orthorhombic SrSnO3 (Pnma), Bi substituting for Sn, 1 in 8 / HSE06 / computed widest gap near the Fermi level 1.645 eV / computed gap between filled and empty levels 0.506 eV / net spin moment of the cell 1 μB / largest spin moment on one atom 0.171 μB; vs experiment: SrSnO3 (Pnma): optical gap = 3.88 eV (298 K, direct allowed transition, undoped, UV-visible absorption)
W₆IrAl (Pm3̄, #200), Sn_Al defect, 1 in every 4 substituted / r2SCAN / substitution energy 1.65 eV
Hf₂Au₃ (P4/nmm, #129) / HSE06 / density of states within about 0.2 eV of the Fermi level 0.224 states/eV per atom
Ta₃NbC₂N₂ (P3m1, #156), neutral C_N defect (next to 4 Ta), 32 atoms/cell / r2SCAN / density of states within about 0.4 eV of the Fermi level 0.536 states/eV per atom
TiPt₇(100) surface (I4/mmm, #139), thickness t = 9.7 Å / HSE06 (remark: doubtful: it includes the strain energy of another functional's geometry) / surface energy 2.19 J/m2
Y₆NiBr₁₀(001) surface (P1̄, #2), thickness t = 8.3 Å / HISS / computed band gap 1.35 eV
V₂AlN (R3̄m, #166), neutral Nᵢ defect, 28 atoms per supercell, pure elements as reference / vdW-DF2 (remark: doubtful: it includes the strain energy of another functional's geometry) / defect formation energy -1.18 eV
La₈PtAs₃Te₄ (R3̄m, #166), S_Te defect (site 1 of 2), 1 in every 8 substituted / r2SCAN+SOC (remark: doubtful: it includes the strain energy of another functional's geometry) / substitution energy -0.51 eV
Mg₂PbF₆(101̄1) surface (P3̄1m, #162), thickness t = 10.3 Å / LDA / electron affinity 2.91 eV
Ba₂GeAs₂ (P2₁/c, #14), In_Ge defect, 1 in every 8 substituted / N12 / net spin moment of the cell 0.929 μB / largest spin moment on one atom 0.068 μB
In₃AlAs₂Sb₂ (R3m, #160), Sn_In defect (next to 1 As and 3 Sb), 1 in every 12 substituted / r2SCAN (remark: doubtful) / substitution energy 0.87 eV
Eu2O2S (P-3m1), (10-11) surface, 11.9 Å film / HISS (remark: doubtful) / electron affinity 1.33 eV
Mg₄N₂HF (Imma, #74) / mBJ / median energy of the optical transitions 8.845 eV
Na2CrO4 (I-42m), (100) surface, 11.0 Å film / r2SCAN / surface energy 0.29 J/m2
NbOBr₃ (P4̄2₁m, #113), neutral V_Nb defect, 40 atoms per supercell, pure elements as reference / vdW-DF-C09 (remark: doubtful: it includes the strain energy of another functional's geometry) / defect formation energy 8.80 eV
Sc₂SeS (R3m, #160) / r2SCAN+rVV10 / energy of formation -2.06 eV/atom
MnP-type WP(010) surface (Pnma, #62), thickness t = 9.7 Å / rMS-RPBEl / computed band gap 0.00 eV; vs experiment: bulk WP (B31, Pnma): band gap = 0 eV (a metal, no gap)
CoGe₂ (Fm3̄m, #225) / r2SCAN+rVV10 / volume 14.5 Å³/atom
Ga8Al3 (C2/m) / PET-OMAD-S (machine-learned potential) (remark: doubtful: it relaxed to a cell whose proportions differ from the given one's by over 8%) / volume 17.1 Å³/atom
TiNbC (R3m) / rev-vdW-DF2 / density of states within about 0.4 eV of the Fermi level 0.733 states/eV per atom
Lu₂BiO₂(101) surface (I4/mmm, #139), thickness t = 7.2 Å / r2SCAN (remark: doubtful) / work function 2.86 eV
YAu2Ga2 (P4/nmm), (100) surface, 4.3 Å film / r2SCAN (remark: doubtful: the cells may differ in a second way, such as a distortion that only some of them made, so their differences needn't come from the stated change) / surface energy 1.05 J/m2
La₂Pd₃InSn₄ (P4̄m2, #115), neutral V_Sn defect (site 2 of 3), 30 atoms per supercell, pure elements as reference / PBEsol / defect formation energy 2.11 eV
NaAgCl₆ (P1̄, #2), S_Cl defect (3-fold site), 1 in every 24 substituted / rVV10 / net spin moment of the cell 1 μB / largest spin moment on one atom 0.587 μB
SnPb₂TeO₄Br₂ (Amm2, #38) / PBEsol / volume 19.6 Å³/atom
TaNb₅As₂P₄ (P1, #1), neutral V_P defect (site 3 of 4), 48 atoms per supercell, pure elements as reference / r2SCAN+SOC (remark: doubtful: it includes the strain energy of another functional's geometry) / defect formation energy 4.47 eV
CoAu2AgIn (P3m1), (11-20) surface, 8.7 Å film / HISS (remark: doubtful: it includes the strain energy of another functional's geometry) / surface energy 0.88 J/m2
KNa₂PO₃S (Cm, #8) / DD-r2SCANH / computed widest gap near the Fermi level 7.304 eV / computed gap between filled and empty levels 7.304 eV
IrNi₅(101̄0) surface (P6̄2m, #189), thickness t = 3.8 Å / HSE06 / net moment 1.01 μB/atom
YPd₃S₄ (Pm3̄n, #223), Br_S defect, 1 in every 16 substituted / r2SCAN+D3(BJ) / substitution energy 0.92 eV
Mo2Ru3Co3 (Amm2) / r2SCAN / lattice constant a 4.195 Å / lattice constant b 5.314 Å / lattice constant c 9.126 Å
CeNiAs (P6̄m2, #187), neutral V_Ce defect, 24 atoms/cell / HSE06 / density of states within about 0.4 eV of the Fermi level 0.409 states/eV per atom / spin polarisation near the Fermi level 12.37 % / net spin moment of the cell 7.304 μB / largest spin moment on one atom 0.982 μB